OFR2 gives monoclinic In₃Tl₂Br₃I₂ (space group No. 12) (remark: doubtful: it includes the strain energy of another functional's geometry) a mixing enthalpy with respect to C2/m Tl₅Br₃I₂ and C2/m In₅Br₃I₂ of 0.707 meV per atom.